First-principles data

H⁺ fragment ion production via e⁻ + HNCO → NCO + H⁺ + 2e⁻ in the gas phase, parent molecule: isocyanic acid by r2SCAN-D4//ωB97X-D3(BJ) => thermochemical onset at 0 K 18.22 eV
the gas-phase ion-pair formation e⁻ + InH2Et → InHEt⁺ + H⁻ + e⁻ by r2SCAN-D4//ωB97X-D3(BJ) (remark: not checked against measurements) => thermochemical onset at 0 K 8.42 eV
gas-phase dissociative ionization e⁻ + Hacnac → CH3C(O)CHC(CH3)NH + CH3⁺ + 2 e⁻, parent molecule: 4-methylamino-3-penten-2-one by r2SCAN-D4//ωB97X-D3(BJ) => thermochemical onset at 0 K 13.29 eV
dissociative electron attachment to gas-phase RuF(CO)₂ yielding Ru(CO)₂⁻ + F by r2SCAN-D4//ωB97X-D3(BJ) (remark: not checked against measurements) => thermochemical onset at 0 K 3.50 eV
gas-phase dissociative electron attachment e⁻ + HfF2(NMe2) → HfF(NMe2)⁻ + F by r2SCAN-D4//ωB97X-D3(BJ) (remark: not checked against measurements) => thermochemical onset at 0 K 6.59 eV
dissociative electron attachment to gas-phase H₂NCH₂CH₂NH₂ yielding NH₂CHCH₂NH₂⁻ + H, parent molecule: ethylenediamine by CCSD(T)//ωB97X-D3(BJ) (remark: not checked against measurements) => thermochemical onset at 0 K 3.95 eV
electron-impact cracking of W(CO)₄(PH₃) gas to W(CO)₃(PH₃)⁺ + CO + 2e⁻ by r2SCAN-D4//ωB97X-D3(BJ) (remark: not checked against measurements) => thermochemical onset at 0 K 9.81 eV
the gas-phase dissociative electron attachment e⁻ + CrO(OH) → CrO⁻ + OH by r2SCAN-D4//ωB97X-D3(BJ) (remark: not checked against measurements; a ground state's spin is unsure) => thermochemical onset at 0 K 3.31 eV
reaction WS₂(g) + e⁻ → WS(g) + S⁻(g) by r2SCAN-D4//ωB97X-D3(BJ) (remark: not checked against measurements; a ground state's spin is unsure) => thermochemical onset at 0 K 3.63 eV
gas-phase dissociative ionization e⁻ + B(CH2tBu)Cl2 → BCl2 + CH2tBu⁺ (rearranged) + 2 e⁻ by B2GP-PLYP-D3(BJ)//ωB97X-D3(BJ) (remark: not checked against measurements) => thermochemical onset at 0 K 10.79 eV
gas-phase dissociative ionization e⁻ + GeCpCl3 → GeCl3⁺ + Cp + 2 e⁻ by r2SCAN-D4//ωB97X-D3(BJ) (remark: not checked against measurements) => thermochemical onset at 0 K 10.91 eV
gas-phase DEA channel GaCl₂(AsH₃) + e⁻ → GaCl₂⁻ + AsH₃ by B2GP-PLYP-D3(BJ)//ωB97X-D3(BJ) (remark: not checked against measurements) => thermochemical onset at 0 K -2.62 eV
gas-phase electron–ZrF₃(OH) collision process yielding the ZrF₂(OH)⁺ fragment ion, a neutral F atom and 2 free electrons by B2GP-PLYP-D3(BJ)//ωB97X-D3(BJ) (remark: not checked against measurements) => thermochemical onset at 0 K 14.06 eV
dissociative electron attachment to gas-phase ZrF₄(py) yielding ZrF₄⁻ and pyridine, py: pyridine by ωB97M-V//ωB97X-D3(BJ) (remark: not checked against measurements) => thermochemical onset at 0 K 0.51 eV
gas-phase dissociative electron attachment e⁻ + CH2(SiMe3)2 → (CH3)3SiCHSi(CH3)3⁻ + H, parent molecule: bis(trimethylsilyl)methane by PBE0-D3(BJ)//ωB97X-D3(BJ) (remark: not checked against measurements) => thermochemical onset at 0 K 2.67 eV
dissociative electron attachment to gas-phase AgO producing Ag⁻ and O by ωB97M-V//ωB97X-D3(BJ) (remark: not checked against measurements; unsure, as CCSD(T) disagrees) => thermochemical onset at 0 K 1.01 eV